Relaxed structures from a DFT study of interstitial H near the interface of Al2O3 on Ge(001)

They can include metastable forms and reference structures, such as a clean host or a free molecule. Learned potentials proposed many of the starting structures, and made any amorphous part.

A periodic cell (Al104Ge192H9O180, charge +1), relaxed in HSE06:
485
Lattice="11.3521 11.3521 0 -11.3521 11.3521 0 0.9681 0.4424 29.8057" pbc="T T T"
O -2.865 8.731 0.064
O 8.546 8.733 0.076
Ge 4.99 10.573 0.412
Ge -3.86 12.928 0.442
Ge -7.189 10.111 0.512
Ge 2.033 13.31 0.519
Ge -7.011 15.629 0.509
Ge 4.37 15.57 0.504
Ge 1.982 1.996 0.576
Ge -0.826 4.922 0.727
Ge 7.461 12.775 0.669
Ge -0.771 16.262 0.692
Ge 1.03 6.577 0.802
Ge -3.954 7.456 0.803
Ge 7.457 7.457 0.813
Ge -1.507 9.708 0.836
Ge 1.083 17.921 0.8
Ge -1.466 21.038 0.881
Ge 0.216 3.086 1.938
Ge -5.733 8.676 1.945
Ge 3.315 11.653 1.888
Ge -5.403 14.289 1.858
Ge 5.963 14.282 1.924
Ge 0.234 14.386 1.88
Ge 3.022 5.782 1.973
Ge 5.812 8.807 1.961
Ge -2.731 11.434 2.01
Ge 3.025 17.049 1.987
Ge -2.567 5.883 2.113
Ge 0.202 8.499 2.076
Ge -8.212 11.687 2.055
Ge -2.531 17.193 2.079
Ge 0.207 19.804 2.13
Ge 8.766 11.419 2.165
Ge 1.718 10.135 3.216
Ge 4.437 7.283 3.327
Ge -9.723 10.116 3.35
Ge -1.19 12.89 3.291
Ge -4.055 15.755 3.342
Ge -1.112 1.56 3.398
Ge -4.055 4.413 3.377
Ge -6.959 7.169 3.407
Ge -4.174 10.029 3.406
Ge 1.71 4.337 3.466
Ge 7.312 10.013 3.523
Ge 4.599 12.945 3.489
Ge -6.721 12.951 3.481
Ge 1.679 15.627 3.463
Ge -1.213 7.255 3.616
Ge -1.217 18.55 3.639
Ge 0.27 11.497 4.724
Ge -2.594 2.984 4.79
Ge -5.46 5.816 4.828
Ge 5.895 5.857 4.764
Ge -8.321 8.662 4.805
Ge 3.046 8.7 4.764
Ge -2.601 14.321 4.755
Ge 0.265 5.77 4.879
Ge -2.689 8.691 4.885
Ge -11.086 11.503 4.856
Ge -5.419 11.477 4.908
Ge 5.954 11.49 4.904
Ge -8.227 14.309 4.881
Ge 3.114 14.29 4.896
Ge 0.273 17.083 4.888
Ge 8.727 8.653 4.97
Ge 4.522 4.431 6.243
Ge 1.661 7.258 6.235
Ge -1.182 10.113 6.203
Ge 4.485 10.064 6.238
Ge -1.176 4.371 6.257
Ge -4.052 7.226 6.284
Ge 7.302 7.201 6.296
Ge -6.879 10.051 6.252
Ge 10.18 10.098 6.295
Ge -9.646 12.888 6.291
Ge -3.973 12.915 6.258
Ge 1.663 12.868 6.253
Ge 7.378 12.92 6.279
Ge -1.189 15.695 6.251
Ge 4.504 15.752 6.279
Ge 1.646 18.58 6.266
Ge 0.211 8.66 7.642
Ge 0.25 2.971 7.678
Ge -2.588 5.805 7.668
Ge 3.094 5.839 7.662
Ge -5.455 8.66 7.69
Ge 5.895 8.658 7.681
Ge -8.248 11.462 7.705
Ge -2.554 11.511 7.688
Ge 3.085 11.461 7.679
Ge 8.782 11.513 7.721
Ge -5.416 14.342 7.663
Ge 0.239 14.303 7.672
Ge 5.933 14.332 7.688
Ge -2.589 17.132 7.674
Ge 3.091 17.176 7.687
Ge 0.229 19.995 7.693
Ge 1.673 4.408 9.088
Ge -1.182 7.231 9.102
Ge 4.495 7.244 9.096
Ge -4.002 10.079 9.091
Ge 1.647 10.056 9.066
Ge 7.335 10.072 9.103
Ge -6.822 12.904 9.101
Ge -1.151 12.913 9.123
Ge 4.51 12.892 9.101
Ge 10.207 12.922 9.125
Ge -3.984 15.725 9.098
Ge 1.661 15.742 9.092
Ge 7.369 15.739 9.093
Ge -1.189 18.564 9.117
Ge 4.497 18.595 9.105
Ge 1.663 21.407 9.091
Ge 3.064 2.945 10.512
Ge 0.266 5.825 10.537
Ge 5.951 5.825 10.465
Ge 3.048 8.644 10.492
Ge 8.744 8.644 10.538
Ge -2.602 8.651 10.533
Ge -5.376 11.518 10.547
Ge 0.284 11.493 10.504
Ge 11.639 11.498 10.507
Ge -2.581 14.316 10.541
Ge 3.057 14.29 10.518
Ge 8.773 14.327 10.536
Ge 0.263 17.164 10.546
Ge 5.954 17.18 10.471
Ge 3.062 19.996 10.51
Ge 5.957 11.511 10.55
Ge 4.534 4.393 11.823
Ge 4.532 15.743 11.821
Ge -1.123 4.354 11.945
Ge -6.87 10.081 11.875
Ge -1.158 10.115 11.887
Ge 4.464 10.075 11.873
Ge 10.194 10.113 11.882
Ge 1.662 1.527 12.003
Ge -4.032 7.217 11.959
Ge 7.313 7.211 11.96
Ge 1.662 7.273 11.98
Ge -3.944 12.91 12.022
Ge 1.655 12.874 12.007
Ge 7.402 12.913 12.009
Ge -1.127 15.698 11.951
Ge 1.664 18.62 11.982
Ge -2.542 5.785 13.326
Ge 3.147 5.773 13.259
Ge -5.515 8.667 13.312
Ge 5.825 8.662 13.306
Ge -5.436 14.403 13.315
Ge 5.913 14.403 13.313
Ge -2.547 17.133 13.327
Ge 3.15 17.125 13.262
Ge 0.24 8.778 13.362
Ge -8.237 11.435 13.398
Ge 3.108 11.431 13.402
Ge -2.431 11.509 13.43
Ge 8.916 11.51 13.418
Ge 0.241 20.129 13.36
Ge 0.181 2.879 13.461
Ge 0.179 14.228 13.467
Ge -4.034 10.095 14.612
Ge 7.311 10.095 14.598
Ge 1.774 4.318 14.652
Ge -1.192 7.318 14.69
Ge -6.723 12.853 14.72
Ge 4.626 12.851 14.718
Ge 1.776 15.669 14.653
Ge -1.194 18.67 14.684
Ge 4.451 7.195 14.759
Ge -3.904 15.669 14.785
Ge 7.447 15.672 14.779
Ge 4.458 18.548 14.759
Ge 1.622 10.15 14.928
Ge 1.628 21.502 14.922
Ge 10.106 12.978 15.141
Ge -1.246 12.979 15.154
Ge 0.392 5.9 15.84
Ge 0.393 17.256 15.835
Ge -5.095 6.055 15.999
Ge 6.25 6.052 15.995
Ge -2.82 8.588 16.044
Ge 8.522 8.586 16.031
Ge -4.934 11.849 15.991
Ge 6.418 11.849 15.983
Ge -8.263 14.146 16.11
Ge 3.09 14.147 16.112
Ge 2.767 8.355 16.164
Ge 2.774 19.711 16.163
Ge -3.439 13.819 16.404
Ge 7.914 13.819 16.392
Ge 0.565 0.44 16.572
Ge 0.563 11.794 16.58
O -3.907 7.251 16.68
O 7.436 7.25 16.672
O 1.488 7.062 16.827
O 1.487 18.422 16.821
H -0.327 5.22 17.021
H -0.324 16.58 17.02
O 1.76 1.905 17.091
O 1.758 13.264 17.095
O -2.25 9.492 17.39
O 9.087 9.495 17.375
H -5.472 11.488 17.362
H 5.889 11.484 17.356
O -4.968 14.482 17.389
O 6.385 14.486 17.385
O -7.755 9.108 17.471
O 3.591 9.109 17.467
O 3.579 3.535 17.649
O 3.582 14.893 17.647
O 5.779 5.839 17.721
O 5.786 17.192 17.725
O 0.356 10.996 18.09
O -2.646 13.67 18.075
O 8.708 13.669 18.06
O 0.358 22.346 18.082
O -4.86 9.16 18.213
O 6.48 9.154 18.21
Al -6.099 15.567 18.403
Al 5.256 15.569 18.403
Al 6.602 7.347 18.542
Al -4.737 7.351 18.544
Al 1.847 3.139 18.58
Al 0.99 6.75 18.593
Al 1.841 14.501 18.578
Al 0.985 18.103 18.584
Al -6.555 9.175 18.689
Al 4.785 9.169 18.689
O 1.687 5.081 18.812
O 1.693 16.441 18.804
O 0.065 3.053 18.984
Al -2.987 9.364 19.001
Al 8.351 9.363 18.985
Al -4.293 13.756 19.002
Al 7.055 13.751 18.988
O 0.061 14.414 18.991
O 1.268 8.318 19.188
O -5.55 12.611 19.231
O 5.796 12.609 19.22
O 1.262 19.668 19.189
O -0.596 6.197 19.339
O -0.602 17.549 19.331
O -3.202 7.57 19.397
Al 0.353 9.773 19.384
O -3.21 18.92 19.387
Al 0.349 21.127 19.378
Al 9.873 13.57 19.538
O -6.273 7.676 19.573
O 5.064 7.67 19.572
Al -1.48 13.573 19.554
O -4.75 15.298 19.729
O 6.61 15.292 19.734
O 4.366 4.765 19.832
O -1.278 9.153 19.842
O 4.374 16.121 19.833
O -1.286 20.511 19.824
O -6.881 10.389 19.928
O 4.463 10.383 19.929
Al -0.142 4.57 20.033
O 7.721 10.648 20.048
Al -0.148 15.928 20.041
O -3.621 10.649 20.065
O 2.497 3.001 20.233
Al -5.305 11.275 20.224
Al 6.035 11.273 20.216
O 2.499 14.367 20.226
Al 2.711 4.918 20.331
Al -1.557 7.427 20.334
Al 2.714 16.279 20.325
Al -1.563 18.785 20.318
O -3.234 13.24 20.374
O 8.12 13.232 20.352
O 10.28 12.047 20.557
O -1.076 12.051 20.568
O -1.575 3.728 20.682
O 1.371 10.686 20.698
O -1.572 15.083 20.701
O 1.375 22.042 20.697
O 2.958 6.567 21.08
Al -8.237 10.473 21.088
Al 3.108 10.464 21.092
Al -5.722 15.775 21.134
Al 5.633 15.769 21.135
O 2.968 17.93 21.068
O 1.069 4.953 21.284
Al 4.528 7.486 21.259
Al 8.559 11.66 21.34
O 1.071 16.332 21.278
Al 4.541 18.837 21.253
Al -2.787 11.663 21.367
Al 11.638 11.788 21.65
Al -2.923 14.459 21.639
Al 8.42 14.461 21.61
O 5.656 6.12 21.701
O -0.175 7.364 21.725
Al 0.286 11.787 21.655
O 5.664 17.468 21.702
O -0.178 18.743 21.7
O -2.565 6.97 21.829
O -2.566 18.339 21.821
Al 2.745 2.382 21.878
Al 1.403 6.598 21.926
Al 2.751 13.731 21.862
Al 1.406 17.986 21.899
O -7.814 8.985 21.999
O 3.525 8.979 22.01
O -5.075 11.499 22.003
O 6.274 11.499 21.992
O -7.88 11.998 22.025
O 3.467 11.993 22.013
O -5.096 8.496 22.132
O 6.249 8.503 22.11
O -6.77 14.646 22.07
O 4.601 14.626 22.058
O 0.995 1.876 22.34
Al -4.268 6.963 22.291
Al 7.08 6.975 22.273
O 0.996 13.238 22.316
O -4.077 15.574 22.325
O 7.282 15.559 22.343
O -2.517 13.012 22.605
O 8.836 13.011 22.573
O -2.834 10.33 22.686
O 8.507 10.331 22.665
Al -1.291 18.472 23.041
Al -1.298 7.093 23.061
Al -4.569 9.861 23.111
Al 6.767 9.86 23.1
Al -6.424 11.942 23.07
Al 4.921 11.938 23.059
O -0.056 10.885 23.16
O 11.291 10.884 23.16
O 2.601 3.23 23.512
O 2.611 14.591 23.48
O 1.727 6.679 23.587
O 1.726 18.108 23.56
Al -7.467 9.054 23.747
Al 3.871 9.054 23.765
Al -7.032 14.801 23.813
Al 4.328 14.79 23.802
Al 9.767 10.241 23.934
O -6.216 10.37 23.886
O 5.126 10.366 23.871
O -3.963 17.792 23.945
O -3.947 6.42 23.962
Al -1.57 10.245 23.97
Al 0.932 14.045 24.029
Al 0.922 2.677 24.057
Al -4.228 15.946 24.078
Al 7.135 15.916 24.102
O -0.953 5.77 24.237
O -1.327 8.449 24.182
O -0.932 17.158 24.212
O -1.312 19.821 24.173
O -6.487 13.176 24.327
Al -2.442 13.185 24.327
O 4.861 13.165 24.313
Al 8.903 13.165 24.285
O -1.019 2.872 24.426
O 4.435 7.585 24.409
O -1.008 14.262 24.401
O 4.445 18.946 24.411
O -3.961 14.126 24.532
O 5.324 16.105 24.531
O -8.727 10.033 24.621
O 2.61 10.017 24.642
Al 1.072 10.916 24.562
O 7.411 14.092 24.562
O -6.034 16.102 24.563
Al 1.071 22.26 24.553
Al 0.79 5.914 24.729
Al 0.814 17.298 24.694
O -4.191 9.099 24.842
O 7.153 9.105 24.832
O -2.285 11.547 25.009
O 9.082 11.541 24.991
O 1.357 12.59 25.04
O 1.35 1.222 25.077
O 0.939 15.615 25.141
O 0.896 4.228 25.196
Al -1.391 4.375 25.387
Al -3.68 7.452 25.371
Al 7.648 7.452 25.371
Al -1.375 15.769 25.351
Al 4.933 17.676 25.431
Al 4.902 6.33 25.458
O -0.108 10.064 25.587
O -3.154 16.078 25.632
O -0.05 21.396 25.614
O -3.166 4.683 25.672
Al -0.616 8.26 25.935
Al -0.609 19.603 25.928
O 0.683 6.986 26.134
Al -6.107 12.807 26.054
Al 5.219 12.807 26.052
O 0.707 18.34 26.126
O -4.718 11.711 26.178
O 6.623 11.715 26.168
Al -4.877 9.961 26.273
Al 6.441 9.965 26.262
Al -8.06 10.17 26.318
Al 7.354 14.55 26.315
Al -3.966 14.595 26.267
O -2.282 7.624 26.411
Al 3.267 10.155 26.36
O -2.287 18.979 26.391
O -4.986 6.87 26.47
O 6.35 6.868 26.477
O -7.581 11.946 26.468
O 3.753 11.938 26.464
O 2.801 3.107 26.72
O 3.763 5.885 26.749
Al 8.449 11.637 26.723
Al 2.163 12.81 26.741
O -2.687 13.525 26.733
O 2.812 14.475 26.659
O 3.813 17.262 26.749
Al -2.91 11.682 26.761
Al -9.189 12.799 26.763
O 5.721 14.3 26.825
O 4.897 9.603 26.95
O 8.57 13.452 26.882
O -5.523 14.219 26.919
Al 0.969 15.227 26.913
O 2.785 19.885 26.942
Al 0.915 3.83 26.968
O -0.887 4.017 27.047
O 2.767 8.525 26.975
O -6.44 9.607 26.956
O -0.834 15.462 27
O 1.71 10.987 27.215
Al 2.139 6.862 27.27
O 7.942 9.944 27.316
O -3.4 9.951 27.335
O -9.579 10.955 27.266
Al 2.158 18.201 27.264
Al -0.07 10.574 27.426
O 0.634 13.555 27.433
Al -0.029 21.88 27.441
O 0.629 2.155 27.521
O 10.042 11.703 27.599
O -1.329 11.769 27.611
Al 3.491 15.722 27.631
Al 3.4 4.4 27.684
O -0.627 8.908 27.652
Al -1.133 13.677 27.699
O -0.624 20.228 27.653
Al 10.172 13.594 27.768
O 1.735 5.111 27.879
Al -2.349 8.644 27.944
Al 8.997 8.639 27.927
O 1.81 16.47 27.866
Al -4.929 6.802 28.267
Al 6.385 6.828 28.283
Al 3.977 19.917 28.298
Al 3.888 8.626 28.436
H -4.547 13.177 28.594
O -3.329 7.415 28.882
H 5.541 10.537 28.854
O -5.168 16.557 28.898
O 6.175 16.553 28.892
O -3.351 18.806 28.893
O 2.544 7.331 28.977
Al -9.146 11.022 29.01
Al 2.14 11.041 28.981
O -3.942 12.554 29.029
O 2.588 12.718 28.987
O 2.58 18.761 28.968
O -6.025 7.848 29.053
O 5.253 7.807 29.073
H -5.431 11.004 29.112
O -8.687 12.677 29.064
H -0.37 16.482 29.108
H -0.429 5.056 29.162
O 0.431 10.76 29.294
O 0.527 22.019 29.328
O 3.906 3.785 29.415
O 9.592 13.93 29.413
O -1.611 14.116 29.36
O 3.945 15.115 29.381
O 3.308 9.934 29.453
O -7.802 9.957 29.459
O 7.281 12.111 29.685

A periodic cell (Al104Ge192H9O180, net moment 1 μB), relaxed in HSE06:
485
Lattice="11.3521 11.3521 0 -11.3521 11.3521 0 0.9681 0.4424 29.8057" pbc="T T T"
O -2.848 8.746 0.08
O 8.541 8.731 0.077
Ge 5.01 10.554 0.431
Ge 2.055 13.307 0.522
Ge -6.98 15.592 0.482
Ge 4.393 15.576 0.482
Ge -3.899 12.805 0.59
Ge -9.294 13.311 0.578
Ge 7.47 12.771 0.67
Ge -0.749 16.232 0.73
Ge -0.769 4.881 0.75
Ge 1.065 6.556 0.809
Ge -3.934 7.475 0.823
Ge 1.08 17.912 0.805
Ge -3.881 18.796 0.814
Ge -1.493 9.709 0.859
Ge -1.463 21.044 0.859
Ge -7.933 11.602 1.86
Ge 3.337 11.647 1.894
Ge -5.381 14.29 1.897
Ge 5.977 14.283 1.92
Ge 0.29 14.383 1.924
Ge 0.302 3.057 1.956
Ge 3.067 5.758 1.96
Ge 5.843 8.797 1.982
Ge 3.069 17.079 1.959
Ge -2.527 5.867 2.1
Ge 0.233 8.487 2.07
Ge -5.57 8.73 2.117
Ge -2.627 11.431 2.13
Ge -2.503 17.198 2.093
Ge 0.25 19.825 2.089
Ge 8.793 11.422 2.164
Ge -9.559 10.103 3.208
Ge 1.748 10.121 3.223
Ge 4.468 7.263 3.332
Ge -1.054 1.547 3.389
Ge -4.011 4.399 3.37
Ge -6.9 7.163 3.416
Ge -1.099 12.893 3.361
Ge -4.019 15.757 3.355
Ge 1.761 4.331 3.482
Ge -4.023 10.028 3.545
Ge 7.347 10.017 3.529
Ge -6.707 12.934 3.473
Ge 4.627 12.942 3.49
Ge 1.747 15.652 3.465
Ge -1.174 7.238 3.616
Ge -1.169 18.578 3.622
Ge -2.544 2.967 4.783
Ge -5.405 5.796 4.837
Ge 5.935 5.853 4.776
Ge -8.272 8.659 4.787
Ge 3.081 8.688 4.768
Ge -10.964 11.474 4.771
Ge 0.343 11.486 4.77
Ge -2.559 14.326 4.774
Ge 0.31 5.762 4.881
Ge -5.373 11.497 4.924
Ge 5.984 11.488 4.906
Ge -8.182 14.291 4.89
Ge 3.157 14.294 4.905
Ge 0.312 17.098 4.876
Ge -2.583 8.654 4.976
Ge -2.581 20.009 4.969
Ge 1.698 7.251 6.245
Ge -6.834 10.05 6.245
Ge 4.52 10.058 6.24
Ge -6.788 15.772 6.248
Ge -1.086 21.453 6.247
Ge -1.137 4.362 6.254
Ge -4.009 7.204 6.311
Ge -1.1 10.108 6.259
Ge -9.608 12.874 6.28
Ge -3.932 12.923 6.279
Ge 1.723 12.871 6.278
Ge 7.421 12.914 6.274
Ge -1.143 15.709 6.251
Ge 4.553 15.741 6.292
Ge -4.008 18.557 6.298
Ge 1.689 18.587 6.256
Ge 0.287 2.955 7.671
Ge -2.544 5.783 7.684
Ge 3.134 5.829 7.664
Ge 0.276 8.649 7.681
Ge -5.419 8.656 7.692
Ge 5.934 8.656 7.683
Ge -8.209 11.454 7.701
Ge -2.513 11.51 7.701
Ge 3.137 11.456 7.695
Ge 8.848 11.503 7.691
Ge -5.374 14.346 7.679
Ge 0.278 14.307 7.675
Ge 5.981 14.319 7.697
Ge -2.549 17.136 7.677
Ge 3.13 17.177 7.68
Ge 0.271 19.995 7.684
Ge -1.11 1.564 9.122
Ge -3.945 4.374 9.107
Ge 1.707 4.397 9.083
Ge -1.143 7.22 9.113
Ge 4.531 7.241 9.098
Ge -3.967 10.074 9.094
Ge 1.701 10.056 9.09
Ge 7.388 10.072 9.087
Ge -6.788 12.9 9.102
Ge -1.113 12.917 9.13
Ge 4.558 12.886 9.113
Ge -3.945 15.731 9.106
Ge 1.7 15.745 9.092
Ge -1.15 18.569 9.114
Ge 4.53 18.592 9.105
Ge 1.7 21.405 9.088
Ge 3.095 2.938 10.512
Ge 0.302 5.813 10.541
Ge 5.985 5.826 10.47
Ge -2.571 8.644 10.536
Ge 3.094 8.638 10.507
Ge 8.778 8.643 10.536
Ge -5.345 11.513 10.548
Ge 0.32 11.494 10.508
Ge 11.672 11.492 10.505
Ge -2.547 14.317 10.546
Ge 3.093 14.287 10.517
Ge 8.808 14.314 10.544
Ge 0.297 17.165 10.544
Ge 5.986 17.175 10.472
Ge 3.092 19.992 10.51
Ge 6.008 11.503 10.55
Ge 4.562 4.391 11.823
Ge 4.561 15.741 11.824
Ge -1.092 4.348 11.949
Ge -6.843 10.078 11.875
Ge -1.128 10.113 11.884
Ge 4.509 10.072 11.878
Ge 10.223 10.113 11.882
Ge 1.689 1.524 12.003
Ge -4.005 7.213 11.96
Ge 7.345 7.214 11.962
Ge 1.693 7.267 11.983
Ge -3.916 12.909 12.022
Ge 1.689 12.875 12.008
Ge 7.436 12.908 12.019
Ge -1.095 15.7 11.953
Ge 1.691 18.619 11.984
Ge -2.517 5.78 13.326
Ge 3.175 5.77 13.262
Ge -5.492 8.662 13.31
Ge 5.858 8.659 13.315
Ge -5.414 14.399 13.316
Ge 5.938 14.397 13.316
Ge -2.518 17.133 13.328
Ge 3.175 17.121 13.262
Ge 0.265 8.774 13.36
Ge -8.214 11.43 13.398
Ge 3.139 11.428 13.4
Ge -2.403 11.507 13.426
Ge 8.949 11.506 13.425
Ge 0.264 20.127 13.36
Ge 0.207 2.872 13.463
Ge 0.206 14.224 13.466
Ge -4.01 10.094 14.603
Ge 7.342 10.094 14.602
Ge 1.797 4.316 14.651
Ge -1.172 7.318 14.69
Ge 4.646 12.849 14.723
Ge -6.707 12.851 14.722
Ge 1.798 15.667 14.652
Ge -1.172 18.671 14.69
Ge 4.472 7.196 14.763
Ge -3.887 15.675 14.782
Ge 7.465 15.675 14.78
Ge 4.474 18.55 14.76
Ge 1.643 10.15 14.923
Ge 1.644 21.503 14.921
Ge -1.228 12.982 15.148
Ge 10.123 12.983 15.145
Ge 0.411 5.898 15.835
Ge 0.412 17.25 15.834
Ge -5.084 6.054 15.999
Ge 6.268 6.054 15.999
Ge -2.81 8.584 16.041
Ge 8.541 8.584 16.04
Ge -4.913 11.846 15.983
Ge 6.44 11.846 15.983
Ge -8.251 14.143 16.112
Ge 3.101 14.142 16.114
Ge 2.779 8.355 16.162
Ge 2.781 19.708 16.16
Ge -3.431 13.824 16.394
Ge 7.919 13.825 16.393
Ge 0.573 0.44 16.57
Ge 0.573 11.792 16.574
O -3.899 7.25 16.677
O 7.453 7.25 16.676
O 1.499 7.064 16.825
O 1.501 18.416 16.823
H -0.311 5.215 17.014
H -0.31 16.57 17.014
O 1.766 1.909 17.091
O 1.767 13.26 17.094
O -2.256 9.496 17.388
O 9.093 9.497 17.387
H -5.436 11.482 17.358
H 5.919 11.482 17.361
O -4.968 14.489 17.38
O 6.383 14.488 17.381
O -7.758 9.114 17.468
O 3.591 9.115 17.47
O 3.584 3.541 17.647
O 5.788 5.842 17.723
O 3.584 14.892 17.65
O 5.788 17.194 17.723
O 0.357 10.993 18.083
O -2.646 13.673 18.062
O 8.704 13.673 18.06
O 0.356 22.344 18.078
O -4.871 9.155 18.211
O 6.477 9.153 18.21
Al -6.1 15.571 18.401
Al 5.252 15.571 18.404
Al -4.748 7.35 18.548
Al 6.6 7.349 18.549
Al 1.84 3.148 18.575
Al 0.987 6.752 18.59
Al 1.841 14.498 18.578
Al 0.987 18.103 18.587
Al -6.565 9.172 18.692
Al 4.783 9.172 18.694
O 1.687 5.086 18.805
O 1.688 16.437 18.805
O 0.057 3.059 18.981
Al -2.997 9.363 18.997
Al 8.351 9.363 18.995
Al -4.302 13.752 18.985
Al 7.048 13.751 18.985
O 0.058 14.41 18.984
O 1.26 8.32 19.186
O -5.558 12.605 19.21
O 5.79 12.606 19.212
O 1.258 19.671 19.182
O -0.603 6.199 19.331
O -0.603 17.55 19.328
O -3.209 7.569 19.391
Al 0.345 9.776 19.383
O -3.212 18.922 19.391
Al 0.343 21.127 19.377
Al -1.486 13.572 19.544
Al 9.865 13.571 19.54
O -6.29 7.673 19.574
O 5.059 7.673 19.576
O -4.758 15.289 19.731
O 6.596 15.289 19.732
O 4.363 4.775 19.825
O -1.286 9.155 19.836
O 4.364 16.124 19.829
O -1.288 20.507 19.834
O -6.894 10.389 19.926
O 4.455 10.387 19.93
Al -0.154 4.573 20.032
Al -0.154 15.926 20.032
O -3.634 10.649 20.055
O 7.712 10.648 20.052
O 2.491 3.009 20.223
Al -5.319 11.276 20.215
Al 6.028 11.278 20.219
O 2.491 14.361 20.228
Al 2.707 4.923 20.329
Al -1.564 7.429 20.329
O 8.109 13.234 20.349
Al 2.707 16.274 20.33
Al -1.565 18.78 20.326
O -3.241 13.235 20.352
O -1.083 12.05 20.559
O 10.265 12.046 20.551
O -1.586 3.731 20.68
O 1.36 10.69 20.697
O -1.587 15.086 20.681
O 1.361 22.043 20.689
O 2.952 6.57 21.083
Al -8.253 10.471 21.085
Al 3.098 10.469 21.092
Al -5.734 15.775 21.134
Al 5.62 15.772 21.137
O 2.953 17.924 21.078
O 1.06 4.961 21.276
Al 4.524 7.491 21.265
Al 8.549 11.659 21.348
O 1.061 16.315 21.276
Al 4.526 18.842 21.262
Al -2.799 11.663 21.353
Al 11.623 11.788 21.645
Al -2.946 14.467 21.61
Al 8.406 14.464 21.608
O 5.651 6.121 21.694
O -0.19 7.367 21.718
Al 0.273 11.789 21.656
O 5.652 17.472 21.696
O -0.19 18.72 21.712
O -2.578 6.976 21.818
O -2.578 18.324 21.816
Al 2.726 2.386 21.868
Al 1.392 6.605 21.923
Al 2.728 13.736 21.873
Al 1.393 17.961 21.918
O -7.835 8.986 22.001
O 3.513 8.984 22.008
O -5.09 11.507 21.989
O 6.26 11.506 21.993
O -7.901 12.001 22.009
O 3.451 11.999 22.014
O -5.108 8.504 22.11
O 6.24 8.502 22.11
O 4.571 14.642 22.062
O -6.792 14.651 22.056
O 0.969 1.891 22.312
Al -4.281 6.972 22.281
Al 7.071 6.971 22.278
O 0.975 13.241 22.326
O -4.094 15.565 22.328
O 7.263 15.564 22.33
O -2.534 13.022 22.576
O 8.816 13.015 22.572
O -2.849 10.338 22.677
O 8.497 10.33 22.671
Al -1.317 7.102 23.055
Al -4.589 9.864 23.1
Al 6.757 9.86 23.104
O 11.274 10.879 23.143
Al -6.446 11.943 23.055
Al 4.905 11.941 23.061
Al -1.313 18.45 23.05
O -0.076 10.886 23.159
O 2.575 3.243 23.492
O 2.584 14.594 23.494
O 1.704 6.696 23.584
O 1.707 18.059 23.578
Al -7.493 9.059 23.756
Al 3.852 9.058 23.764
Al -7.056 14.806 23.802
Al 4.304 14.798 23.808
O -3.962 6.432 23.949
O -6.237 10.371 23.866
O 5.11 10.367 23.867
O -3.965 17.784 23.946
Al 0.891 2.692 24.033
Al -1.591 10.248 23.97
Al 9.761 10.241 23.954
Al 0.905 14.043 24.05
Al -4.246 15.934 24.088
Al 7.109 15.93 24.09
O -0.976 5.784 24.23
O -1.351 8.453 24.178
O -0.965 17.139 24.229
O -1.345 19.804 24.168
O -6.518 13.177 24.298
Al -2.477 13.188 24.291
O 4.829 13.167 24.312
Al 8.869 13.179 24.285
O -1.056 2.891 24.412
O 4.423 7.588 24.395
O -1.047 14.25 24.421
O 4.432 18.94 24.384
O -3.975 14.115 24.55
O 7.372 14.106 24.547
O -6.055 16.119 24.52
O 5.303 16.114 24.523
Al 1.047 22.253 24.547
O -8.758 10.02 24.628
O 2.588 10.017 24.641
Al 1.047 10.912 24.566
Al 0.767 5.924 24.725
Al 0.78 17.278 24.721
O -4.213 9.109 24.824
O 7.131 9.104 24.83
O 1.313 1.227 25.023
O -2.316 11.565 24.992
O 9.037 11.552 24.981
O 1.322 12.585 25.054
O 0.866 4.237 25.173
O 0.89 15.595 25.173
Al -1.42 4.391 25.38
Al 4.889 6.329 25.442
Al -3.714 7.459 25.367
Al 7.631 7.453 25.368
Al -1.418 15.752 25.381
Al 4.899 17.684 25.433
O -0.137 10.062 25.584
O -0.126 21.408 25.576
O -3.197 4.696 25.657
O -3.196 16.062 25.656
Al -0.644 8.254 25.939
Al -0.638 19.6 25.925
Al -6.17 12.822 26.039
O 0.661 6.985 26.138
Al 5.179 12.807 26.053
O 0.677 18.34 26.134
Al -4.923 9.979 26.245
O -4.764 11.734 26.161
O 6.584 11.716 26.167
Al 6.413 9.962 26.259
Al -4.04 14.585 26.302
Al 7.31 14.571 26.3
O -2.316 7.632 26.409
Al 3.24 10.148 26.365
Al -8.1 10.163 26.35
O -7.643 11.951 26.432
O -2.312 18.976 26.394
O -5.014 6.872 26.462
O 6.331 6.873 26.469
O 3.718 11.934 26.466
O 2.747 3.099 26.675
O 3.756 5.871 26.727
Al -2.949 11.681 26.729
Al 8.402 11.652 26.71
Al -9.254 12.798 26.709
O 2.764 14.458 26.677
O 3.772 17.236 26.725
Al 2.121 12.8 26.759
O -5.674 14.319 26.803
O 5.679 14.305 26.814
Al 0.894 3.839 26.948
O -6.462 9.626 26.942
O 4.872 9.602 26.949
O -2.81 13.506 26.862
O 8.529 13.475 26.856
O 2.774 19.875 26.949
O -0.914 4.054 27.039
O 2.75 8.51 26.969
Al 0.917 15.206 26.95
O -0.892 15.425 27.033
O -9.662 10.989 27.21
O 1.684 10.975 27.221
Al 2.135 6.838 27.269
O 7.91 9.946 27.311
O -3.437 9.965 27.305
Al 2.149 18.209 27.271
O 0.562 2.158 27.44
Al -0.097 10.57 27.43
Al -0.088 21.909 27.423
O 0.585 13.534 27.474
Al 3.423 4.356 27.637
O 9.979 11.721 27.579
O -1.364 11.751 27.578
Al 3.448 15.717 27.626
O -0.655 20.248 27.635
O -0.66 8.908 27.651
Al -1.202 13.641 27.744
Al 10.13 13.614 27.741
O 1.747 5.094 27.864
Al 8.973 8.649 27.923
Al -2.388 8.664 27.937
O 1.774 16.462 27.871
Al -4.972 6.811 28.267
Al 6.381 6.824 28.277
Al 3.873 8.617 28.43
Al 3.907 20.003 28.399
H -6.399 12.142 28.534
O -3.381 7.474 28.902
H 5.545 10.506 28.882
O 6.231 16.539 28.884
O -5.132 16.551 28.889
O -3.359 18.811 28.895
O 2.542 7.322 28.974
O -6.127 7.769 29.045
Al 2.122 11.037 28.987
Al -9.218 11.067 28.974
O 2.578 12.712 29
O 2.519 18.75 28.973
O 5.242 7.798 29.062
O -8.857 12.754 29.064
H -0.376 5.019 29.185
H -0.367 16.397 29.165
O 0.41 10.771 29.296
O 0.438 22.079 29.285
O 3.935 3.773 29.383
O 3.29 9.926 29.446
O -7.949 10.032 29.369
O 9.57 13.941 29.393
O -1.725 13.989 29.405
O 3.95 15.119 29.373
H -5.307 9.955 29.494
O -4.008 12.203 29.466
Ge -5.633 11.43 29.631
O 7.289 12.098 29.695
